With r²SCAN+rVV10, we obtain for Nb3S4 (P63/m) a cell volume per atom of 19 Å^3/atom. Calculations on MgAuAl (Pnma) with r2SCAN yield a cell volume per atom of 18 Å^3/atom.